{"formula": "(11-20) trigonal CaAg2S2 surface", "sg": "P-3m1, No. 164", "case": "film 10.3 angstroms in thickness", "xc": "HSE06 hybrid DFT", "calculated minimum direct energy gap [eV]": 1.940}
{"formula": "(010) orthorhombic InGaPAs surface", "sg": "Pmm2, No. 25", "case": "film 14.2 angstroms in thickness", "xc": "HSE06 hybrid DFT", "calculated minimum direct energy gap [eV]": 1.401}
{"formula": "AuTe2Cl", "sg": "Cm", "case": "(010) surface, 8.0 Å film", "xc": "r2SCAN meta-GGA", "calculated minimum direct energy gap [eV]": 0.490}
{"formula": "(11-20) rhombohedral KCd2Zn2As3 surface", "sg": "R-3m, No. 166", "case": "film 6.3 angstroms in thickness", "xc": "DFT (PBEsol)", "calculated minimum direct energy gap [eV]": 0.499}
{"formula": "(010) orthorhombic InGa4PAs4 surface", "sg": "Imm2, No. 44", "case": "film 6.0 angstroms in thickness", "xc": "HSE06 hybrid DFT", "calculated minimum direct energy gap [eV]": 1.346}
{"formula": "orthorhombic Sr3PdP4", "sg": "Immm, No. 71", "xc": "HISS", "remark": "doubtful", "calculated minimum direct energy gap [eV]": 0.346}
{"formula": "(10-10) hexagonal NaGeSb surface", "sg": "P63mc, No. 186", "case": "film 3.5 angstroms in thickness", "xc": "DFT (PBEsol)", "calculated minimum direct energy gap [eV]": 0.620}
{"formula": "tetragonal Cs2NbSeCl5", "sg": "I4mm, No. 107", "xc": "DFT-LDA", "calculated minimum direct energy gap [eV]": 1.686}